{"compound": "clean Pt(111) single-crystal surface", "system": "ordered monolayer of the carboxylic acid C12H24O3 (R-COOH → RCOO* + ½ H2, R = 11-hydroxyundecyl), 5 molecules per nm², 1 per cell", "method": "BEEF-vdW on rev-vdW-DF2 geometries", "remark": "this kind of calculation missed its lab check; such changes were mostly too negative", "work function shift relative to the uncoated surface [eV]": -2.69}
{"compound": "4H-silicon carbide", "system": "magnesium dopant on a silicon site adjacent to a vanadium dopant on a silicon site, 4H polytype, charge +1, Cs symmetry", "method": "RPBE at r2SCAN's lattice", "average Mg–C bond length over 4 bonds to the defect Mg [Å]": 2.112}
{"compound": "short-circuited RuAl(110)/Hf₀.₅Zr₀.₅O₂(001)/RuAl(110) capacitor with a ferroelectric Pca2_1 film", "system": "8 cation planes thick, ordered alloy, CsCl-type RuAl strained to fit the film, abrupt single-domain model, polarization counted from cubic fluorite, with 1/2 F added for each outermost cation at its top interface, polarized toward the top interface, at the interface that the polarization points toward", "method": "r2SCAN+rVV10", "remark": "not checked against measurements", "Zr(film)–Al(electrode) contacts per unit interface area [per nm²]": 6.3, "d_min(Zr_film–Al_electrode) [Å]": 2.95, "mean interfacial bond length between film Zr and electrode Al [Å]": 3.19, "Hf(film)–Al(electrode) contacts per unit interface area [per nm²]": 5.0, "d_min(Hf_film–Al_electrode) [Å]": 3.02, "mean interfacial bond length between film Hf and electrode Al [Å]": 3.13}
{"compound": "the transition state of the gas-phase oxidative addition Pt(CH3)2(cod) + H2S → PtH(CH3)2(cod)(SH)", "system": "singlet path; cod: 1,5-cyclooctadiene", "method": "ωB97X-D3(BJ)", "imaginary frequency magnitude [cm-1]": 332, "overall charge on the first reactant's atoms by Hirshfeld (stockholder) partitioning [e]": 0.05}
{"compound": "amorphous In-Ga-Zn oxide (In:Ga:Zn = 2:1:2)", "system": "Zn atom (bonded to 4 O; 2.43 Å from the defect) at interstitial H (charge -1; as a hydroxyl; nearest metals Zn at 2.4 Å, Zn at 2.5 Å, In at 2.7 Å, In at 2.9 Å and In at 3.0 Å)", "method": "LAK on r2SCAN geometries", "remark": "such values missed their lab check; a learned potential made the glass; it may ionize in a larger cell; metals trap two of the electrons, and in HSE06 such forms are almost never as stable as charge +1; includes a lasting rearrangement of the glass", "⁶⁷Zn C_Q [MHz]": 18.6}
{"compound": "α-cristobalite SiO₂(101) with a single-silanol surface concentration of 4.9 × 10¹⁴ cm⁻²", "system": "reaction O-SiH(NMe2)(OH)* + H2O → O-SiH(OH)2* + HNMe2 (co-reactant's ligand exchange; following O-H* + SiH(NMe2)3 → O-SiH(NMe2)2* + HNMe2 and then O-SiH(NMe2)2* + H2O → O-SiH(NMe2)(OH)* + HNMe2; the grafted Si is bonded to one O of the surface), 1.63 nm² cell", "method": "transition-state theory on HSE06-D3(BJ)//r2SCAN+rVV10 with a ωB97M-V cluster correction", "remark": "r2SCAN+rVV10 missed its lab check on barriers; a higher saddle may lie on the way", "log10 of the pseudo-first-order rate constant (s⁻¹) for reaction of a free site with the gas at 1 Torr and 100 °C": 0.0, "log10 of the pseudo-first-order rate constant (s⁻¹) for reaction of a free site with the gas at 1 Torr and 200 °C": 0.3, "log10 of the pseudo-first-order rate constant (s⁻¹) for reaction of a free site with the gas at 1 Torr and 300 °C": 0.5, "log10 of the pseudo-first-order rate constant (s⁻¹) for reaction of a free site with the gas at 1 Torr and 400 °C": 0.7, "log_10 k(100 °C) for barrier crossing by the adsorbed reactant (k in s⁻¹)": 0.3, "log_10 k(200 °C) for barrier crossing by the adsorbed reactant (k in s⁻¹)": 2.8}
{"compound": "oxygen vacancy (V_O) close to the interface between amorphous Hf₀.₅Zr₀.₅O₂ and amorphous SiO₂", "system": "5.4 Å into the amorphous SiO2 from interface 1, total charge 0, reaction: Si-Si + H2 → Si-H + H-Si", "method": "r2SCAN+rVV10", "remark": "one path at one site in one model; the products have a lower arrangement; not checked against measurements", "formation energy of the final state from the neutral site and gas-phase H₂ [eV]": 1.45}
{"compound": "aminated monoclinic HfO2(001), with 3.8 bridging NH2 and 3.8 bridging OH per nm²", "system": "surface Hf atom (bonded to 5 O and N, and to Cl of the adsorbate; 1.3 Å below the adsorbate-free surface's top heavy atom; one of 2 alike) beside intact adsorbed HfCl4, coverage 0.95 per nm²", "method": "r2SCAN on r2SCAN+rVV10 geometries", "remark": "the surface is metastable, as it has a lower form", "Bader atomic charge q(Hf) in the electronic ground state [e]": 2.59, "Bader charge of Hf with the core hole (hole charge included) [e]": 2.72, "range of initial-state Hf 4f7/2 core-level shifts among like atoms (max − min) [eV]": 0.35}
{"compound": "h-BN", "space_group": "P63/mmc", "system": "Si on B's site next to Si on B's site, at the measured lattice, charge +1, spin 1/2, about C1 symmetry, nucleus: N with 2 B at 1.43 Å and 1 Si at 1.69 Å, 1.69 Å from the atom with the most spin", "method": "hybrid DFT (HSE06)", "p contribution to the site's PAW-sphere spin magnetisation [electrons]": 0.037}
{"compound": "Ti₂AlC", "space_group": "P6₃/mmc", "system": "tin diffusing by the vacancy mechanism, on Al's site, paired with a vacancy of Al", "method": "DFT (r2SCAN)", "tin Bader net charge in the minimum-energy state [e]": -1.31, "local magnetic moment on Sn in the most stable configuration [μ_B]": 0, "relaxation volume Ω_rel of the lowest-energy state [Å^3]": 3.6, "shortest Sn–Ti interatomic distance in the most stable configuration [Å]": 2.86, "shortest Sn–Al interatomic distance in the most stable configuration [Å]": 3.10}
{"compound": "monoclinic gallium oxide", "system": "Se(O) center, on the O site with 3 Ga neighbours at a mean 1.91 Å, net spin 1 μB at charge +3 and 0 μB at charge +2", "method": "DD-r2SCAN", "remark": "one charge is never the lowest (negative U); such values missed their lab check", "structural relaxation energy of the q = +3 state from the atomic positions of the q = +2 state [eV]": 1.11, "Huang–Rhys factor in charge state +3, starting from the geometry of charge state +2": 37, "ħΩ (charge +3, +3/+2 configuration coordinate) [meV]": 24, "structural relaxation energy of the q = +2 state from the atomic positions of the q = +3 state [eV]": 1.29, "Huang–Rhys factor in charge state +2, starting from the geometry of charge state +3": 40, "ħΩ (charge +2, +3/+2 configuration coordinate) [meV]": 28}
{"compound": "amorphous In-Ga-Zn oxide (In:Ga:Zn = 1:4:1)", "system": "12 In atoms, defect-free, quenched sample 8", "method": "r2SCAN with semicore states", "remark": "such values missed their lab check, which had only other elements; a learned potential made the glass", "average absolute nuclear quadrupole coupling constant C_Q of ¹¹⁵In across all sites [MHz]": 185, "mean indium-115 quadrupolar coupling magnitude C_Q for the 3 atoms with 5 oxygen nearest neighbours [MHz]": 189, "mean indium-115 quadrupolar coupling magnitude C_Q for the 7 atoms with 6 oxygen nearest neighbours [MHz]": 166}
{"compound": "indium zinc oxide (amorphous, 1 In per 1 Zn)", "system": "Zn atom (bonded to 3 O; 3.77 Å from the defect) at an O vacancy holding one H (charge -1; as H on metal; the missing O was bonded to 1 In and 2 Zn; nearest metals Zn at 1.7 Å, In at 1.9 Å, Zn at 2.0 Å, Zn at 3.1 Å and Zn at 3.4 Å)", "method": "LAK on r2SCAN geometries", "remark": "such values missed their lab check; a learned potential made the glass; it may ionize in a larger cell; metals trap two of the electrons, and in HSE06 such forms are almost never as stable as charge +1", "⁶⁷Zn C_Q [MHz]": 51.2}
{"compound": "WC", "space_group": "P-6m2", "system": "dissolved Rh, rich limits set by the pure elements or spontaneous vacancies, ignoring other compounds", "method": "DFT (r2SCAN)", "remark": "this method missed its lab check", "W-rich equilibrium activation enthalpy of diffusion via V_W, with its most stable site as the zero of energy [eV]": 9.82, "activation energy for W-vacancy-mediated diffusion at equilibrium under C-rich conditions, referenced to the most stable site [eV]": 9.36}
{"compound": "N-adsorbed W(110) (θ = 14.2 N/nm², initially adsorbate-free surface)", "system": "removal of one surface atom as W(g), 0.85 nm² cell", "method": "r2SCAN+rVV10", "remark": "not checked against measurements; a rebuilt layer, which a real surface needn't reach; an upper bound", "lowest removal energy found among the sites, with any ligands supplied by the surface [eV]": 9.28}
{"compound": "diffusion of the interstitial C along the coincidence interface of RuAl(110) with O-terminated α-quartz SiO2(0001)", "system": "matched at 10:6 surface cells, rotated by 0°, SiO2 strained by 1.1% and -1%", "method": "DFT (r2SCAN)", "remark": "this method missed its lab check; an idealized interface; some host atoms leave their sites in the lowest form; the host has moments that may be an artifact; not relaxed in its magnetic state; the interface was relaxed in a higher electronic state", "migration barrier along [001] [eV]": 2.08, "migration barrier along [11̄0] [eV]": 1.58, "lowest-direction migration energy relative to bulk [eV]": -0.14, "migration barrier in the easiest direction minus the bulk's, plus the segregation energy [eV]": -0.94}